tetragonal iron monoaluminide (FeAl) (space group P4/mmm)
functional: Meep, on r2SCAN
wire-grid extinction ratio at 248 nm: 33.4 dB
wire-grid transmittance at 248 nm: 44 %

rhombohedral Ca3RuO6 (space group R-3)
functional: Meep, on r2SCAN
wire-grid extinction ratio at 248 nm: 1.0 dB
wire-grid transmittance at 248 nm: 96 %

Na3Cu2FeO6 (space group C2/m)
functional: Meep, on r2SCAN+U with the gap of HSE06
wire-grid extinction ratio at 248 nm: 10.2 dB
wire-grid transmittance at 248 nm: 42 %

AgHg2AlTe4 (space group I-42m)
functional: Meep, on r2SCAN+rVV10 with the gap of HSE06
wire-grid extinction ratio at 248 nm: 42.7 dB
wire-grid transmittance at 248 nm: 42 %

cubic Ca6Fe7V3O24 (space group I-43d)
functional: Meep, on r2SCAN+U with the gap of HSE06
wire-grid extinction ratio at 248 nm: 16.7 dB
wire-grid transmittance at 248 nm: 58 %

BaNiF4 (space group Cmc21)
functional: Meep, on r2SCAN+U with the gap of HSE06
wire-grid extinction ratio at 248 nm: -0.1 dB
wire-grid transmittance at 248 nm: 99 %

CaCuO2 (space group P4/mmm)
functional: Meep, on r2SCAN+U with the gap of HSE06
wire-grid extinction ratio at 248 nm: 11.0 dB
wire-grid transmittance at 248 nm: 59 %

orthorhombic Co5Ru2Si (space group Pbam)
functional: Meep, on r2SCAN
wire-grid extinction ratio at 248 nm: 23.3 dB
wire-grid transmittance at 248 nm: 48 %

rhombohedral ScSbSe2 (space group R-3m)
functional: Meep, on r2SCAN+rVV10
wire-grid extinction ratio at 248 nm: 23.9 dB
wire-grid transmittance at 248 nm: 44 %

Ca2V3O8 (space group C2/m)
functional: Meep, on r2SCAN+U+rVV10 with the gap of HSE06
wire-grid extinction ratio at 248 nm: 12.0 dB
wire-grid transmittance at 248 nm: 66 %

orthorhombic TiWB3 (space group Cmcm)
functional: Meep, on r2SCAN
wire-grid extinction ratio at 248 nm: 34.5 dB
wire-grid transmittance at 248 nm: 44 %

orthorhombic Y3Rh2Si3 (space group Cmcm)
functional: Meep, on r2SCAN
wire-grid extinction ratio at 248 nm: 29.2 dB
wire-grid transmittance at 248 nm: 44 %

CuCd(AsO4)(OH) (space group Pnma)
functional: Meep, on r2SCAN+U with the gap of HSE06
wire-grid extinction ratio at 248 nm: 5.6 dB
wire-grid transmittance at 248 nm: 79 %

CaMnO3 (space group Pnma)
functional: Meep, on r2SCAN+U+rVV10 with the gap of HSE06
wire-grid extinction ratio at 248 nm: 35.2 dB
wire-grid transmittance at 248 nm: 44 %

double perovskite Ca2MnReO6 (space group P21/c)
functional: Meep, on r2SCAN with the gap of HSE06
wire-grid extinction ratio at 248 nm: 21.5 dB
wire-grid transmittance at 248 nm: 52 %

orthorhombic Ti3Bi (space group Cmcm), gap: HSE06, wavelength: 248, period: 100, width: 30, height: 150
functional: Meep, on r2SCAN
wire-grid extinction ratio at 248 nm: 33.1 dB
wire-grid transmittance at 248 nm: 47 %

monoclinic Na2CuIn3 (space group Cm)
functional: Meep, on r2SCAN
wire-grid extinction ratio at 248 nm: 11.4 dB
wire-grid transmittance at 248 nm: 40 %

Sc6NbO12 (space group R-3)
functional: Meep, on r2SCAN
wire-grid extinction ratio at 248 nm: 14.4 dB
wire-grid transmittance at 248 nm: 61 %

orthorhombic Pd4GeSb (space group Pnma)
functional: Meep, on r2SCAN
wire-grid extinction ratio at 248 nm: 25.3 dB
wire-grid transmittance at 248 nm: 44 %

Y3Ni6Zn5 (space group Immm)
functional: Meep, on r2SCAN
wire-grid extinction ratio at 248 nm: 18.4 dB
wire-grid transmittance at 248 nm: 42 %

triclinic AgRu2V3O12 (space group P-1), gap: own, wavelength: 248, period: 100, width: 30, height: 150
functional: Meep, on r2SCAN+U
wire-grid extinction ratio at 248 nm: 20.8 dB
wire-grid transmittance at 248 nm: 48 %

L21 AgAuZn2
functional: Meep, on r2SCAN
wire-grid extinction ratio at 248 nm: 12.7 dB
wire-grid transmittance at 248 nm: 39 %

tetragonal Y3Pd2Au3 (space group P4/mmm)
functional: Meep, on r2SCAN
wire-grid extinction ratio at 248 nm: 33.2 dB
wire-grid transmittance at 248 nm: 45 %

SnV6O12 (space group R-3)
functional: Meep, on r2SCAN
wire-grid extinction ratio at 248 nm: 23.7 dB
wire-grid transmittance at 248 nm: 47 %